First-principles data

Within r2SCAN, Ca3Mg4Pt4 (Immm) is found to have an absorption of a small sphere in water (400 to 700 nm) of 23 μm²/μm³ and an absorption of a small sphere in water (700 to 1350 nm) of 5.3 μm²/μm³.

Within r2SCAN, BaPd4SnAs2 (P4/mmm) is found to have an absorption of a small sphere in water (400 to 700 nm) of 27 μm²/μm³ and an absorption of a small sphere in water (700 to 1350 nm) of 5.9 μm²/μm³.

Within r2SCAN, VFe4Rh (Cmmm) is found to have an absorption of a small sphere in water (400 to 700 nm) of 9.2 μm²/μm³ and an absorption of a small sphere in water (700 to 1350 nm) of 5.3 μm²/μm³.

La6MgZn5 (Immm) was studied in r2SCAN, where its absorption of a small sphere in water (400 to 700 nm) equals 19 μm²/μm³ and its absorption of a small sphere in water (700 to 1350 nm) equals 4.8 μm²/μm³.

Sr3Zn2Si4 (C2/m) was studied in r2SCAN, where its absorption of a small sphere in water (400 to 700 nm) equals 12 μm²/μm³ and its absorption of a small sphere in water (700 to 1350 nm) equals 6.9 μm²/μm³.

Ti2PdN (P63/mmc) was studied in r2SCAN, where its absorption of a small sphere in water (400 to 700 nm) equals 15 μm²/μm³ and its absorption of a small sphere in water (700 to 1350 nm) equals 5.0 μm²/μm³.

IrPt3B2 (C2/m) was studied in r2SCAN, where its absorption of a small sphere in water (400 to 700 nm) equals 17 μm²/μm³ and its absorption of a small sphere in water (700 to 1350 nm) equals 5.3 μm²/μm³.

MnPt6Cu (Fm-3m) was studied in r2SCAN, where its absorption of a small sphere in water (400 to 700 nm) equals 13 μm²/μm³ and its absorption of a small sphere in water (700 to 1350 nm) equals 2.8 μm²/μm³.

La8Zn2Ga (C2/m) was studied in r2SCAN, where its absorption of a small sphere in water (400 to 700 nm) equals 15 μm²/μm³ and its absorption of a small sphere in water (700 to 1350 nm) equals 3.6 μm²/μm³.

Ti3RuCu2 (P4/mmm) was studied in r2SCAN, where its absorption of a small sphere in water (400 to 700 nm) equals 12 μm²/μm³ and its absorption of a small sphere in water (700 to 1350 nm) equals 5.2 μm²/μm³.

Within r2SCAN, La3RhPdPtSn3 (P-6) is found to have an absorption of a small sphere in water (400 to 700 nm) of 13 μm²/μm³ and an absorption of a small sphere in water (700 to 1350 nm) of 3.6 μm²/μm³.

SrHfAs2 (R-3m) was studied in r2SCAN, where its absorption of a small sphere in water (400 to 700 nm) equals 17 μm²/μm³ and its absorption of a small sphere in water (700 to 1350 nm) equals 3.5 μm²/μm³.

Within r2SCAN, pyrochlore ruthenate Eu2Ru2O7 is found to have an absorption of a small sphere in water (400 to 700 nm) of 9.9 μm²/μm³ and an absorption of a small sphere in water (700 to 1350 nm) of 5.9 μm²/μm³.

Within r2SCAN, Sr2Pt5Ag5 (Pmmm) is found to have an absorption of a small sphere in water (400 to 700 nm) of 18 μm²/μm³ and an absorption of a small sphere in water (700 to 1350 nm) of 4.8 μm²/μm³.

Within r2SCAN, ScNbB4 (Immm) is found to have an absorption of a small sphere in water (400 to 700 nm) of 16 μm²/μm³ and an absorption of a small sphere in water (700 to 1350 nm) of 4.9 μm²/μm³.

Mg3Pt12Ge (P4/mmm) was studied in r2SCAN, where its absorption of a small sphere in water (400 to 700 nm) equals 12 μm²/μm³ and its absorption of a small sphere in water (700 to 1350 nm) equals 4.2 μm²/μm³.

CaY4Se5 (I4/m) was studied in r2SCAN, where its absorption of a small sphere in water (400 to 700 nm) equals 44 μm²/μm³ and its absorption of a small sphere in water (700 to 1350 nm) equals 8.9 μm²/μm³.

Ca3Ni2 (R-3) was studied in r2SCAN, where its absorption of a small sphere in water (400 to 700 nm) equals 24 μm²/μm³ and its absorption of a small sphere in water (700 to 1350 nm) equals 6.8 μm²/μm³.

Within r2SCAN, La2Pd2Ag3 (C2/m) is found to have an absorption of a small sphere in water (400 to 700 nm) of 20 μm²/μm³ and an absorption of a small sphere in water (700 to 1350 nm) of 6.6 μm²/μm³.

Within r2SCAN, Ca2Ni4GaAs3 (P-4m2) is found to have an absorption of a small sphere in water (400 to 700 nm) of 29 μm²/μm³ and an absorption of a small sphere in water (700 to 1350 nm) of 7.2 μm²/μm³.

Mg6ZnIn2 (P42/mnm) was studied in r2SCAN, where its absorption of a small sphere in water (400 to 700 nm) equals 5.7 μm²/μm³ and its absorption of a small sphere in water (700 to 1350 nm) equals 1.6 μm²/μm³.

Within r2SCAN, Ba2Pt3AuGe4 (P-4m2) is found to have an absorption of a small sphere in water (400 to 700 nm) of 27 μm²/μm³ and an absorption of a small sphere in water (700 to 1350 nm) of 5.9 μm²/μm³.

Ca2Pt3Ga5 (Ibam) was studied in r2SCAN, where its absorption of a small sphere in water (400 to 700 nm) equals 21 μm²/μm³ and its absorption of a small sphere in water (700 to 1350 nm) equals 5.4 μm²/μm³.

K3Tl2PaSe6 (C2/m) was studied in r2SCAN+rVV10, where its absorption of a small sphere in water (400 to 700 nm) equals 13 μm²/μm³ and its absorption of a small sphere in water (700 to 1350 nm) equals 6.2 μm²/μm³.

Within r2SCAN, SrZn2Sn2 (I4/mmm) is found to have an absorption of a small sphere in water (400 to 700 nm) of 13 μm²/μm³ and an absorption of a small sphere in water (700 to 1350 nm) of 3.3 μm²/μm³.

Within r2SCAN, YTa2Si2 (I4/mmm) is found to have an absorption of a small sphere in water (400 to 700 nm) of 12 μm²/μm³ and an absorption of a small sphere in water (700 to 1350 nm) of 5.0 μm²/μm³.

V2Ga5 (P4/mbm) was studied in r2SCAN, where its absorption of a small sphere in water (400 to 700 nm) equals 10 μm²/μm³ and its absorption of a small sphere in water (700 to 1350 nm) equals 2.6 μm²/μm³.

Within r2SCAN, Y4Pt5Cu (C2/m) is found to have an absorption of a small sphere in water (400 to 700 nm) of 16 μm²/μm³ and an absorption of a small sphere in water (700 to 1350 nm) of 6.7 μm²/μm³.

Nb5Ir (Cmmm) was studied in r2SCAN, where its absorption of a small sphere in water (400 to 700 nm) equals 12 μm²/μm³ and its absorption of a small sphere in water (700 to 1350 nm) equals 2.9 μm²/μm³.

Within r2SCAN, Pd2PtSn4 (R-3m) is found to have an absorption of a small sphere in water (400 to 700 nm) of 13 μm²/μm³ and an absorption of a small sphere in water (700 to 1350 nm) of 5.0 μm²/μm³.

Within r2SCAN, FeCo2Al4 (I4/mmm) is found to have an absorption of a small sphere in water (400 to 700 nm) of 22 μm²/μm³ and an absorption of a small sphere in water (700 to 1350 nm) of 4.4 μm²/μm³.

Within r2SCAN+rVV10, TbSb2 (Cmce) is found to have an absorption of a small sphere in water (400 to 700 nm) of 16 μm²/μm³ and an absorption of a small sphere in water (700 to 1350 nm) of 5.7 μm²/μm³.